DFT results

tetragonal Ag2ZnPbTe4 (space group I-42m) by DFT-r2SCAN => lowest q = 0 optical phonon frequency ν_opt (minus sign if imaginary) 32.23 cm⁻¹
TlCdRhCl6 (space group P312) by PET-OMAD-S (machine-learned potential) => K_0 22 GPa
tetragonal TaP (space group I41md), (001) biaxial strain, ε = -1.6% by vdW-DF2 => average volume per atom 17 A^3/atom
cubic Y3Si (space group Pm-3m) by AM05 => average volume per atom 24 A^3/atom
rhombohedral InGa4AsP4 (space group R3m) by DFT-PBEsol (remark: without LO-TO splitting) => maximum zone-center phonon frequency (no LO-TO splitting) 377 cm⁻¹
trigonal SrMg2As2 (space group P-3m1) by DFT-HSE06 => calculated energy band gap 2.0 eV
rhombohedral Cu3Se2 (space group R32) by WC => electronic density of states near the Fermi level (within about 0.2 eV) 0.833 states/eV per atom
orthorhombic TaTiSi4 (space group Amm2) by DFT-PBEsol => average volume per atom 14 A^3/atom
rhombohedral ZnGa4P4S (space group R3m), (11-20) biaxial strain, ε = +1% by DFT-PBEsol => calculated smallest direct gap 1.409 eV
hexagonal LiICl2 (space group P63/mmc) by PBEsol+D4 (remark: doubtful) => ε(0) 11
monoclinic V4Ni (space group C2/m), (001) biaxial strain, ε = +3% by DFT-r2SCAN => a 12.35 angstrom, unit-cell edge length b 4.410 angstrom, c 2.404 angstrom, density ρ 6.714 g/cc, average nearest-neighbor distance 2.404 angstrom, minimum distance from Ni to its nearest neighbors 2.404 angstrom
CaO2 (space group C2/c), +3% uniaxial strain along [010] by r2SCAN+D4 => ε(0) 9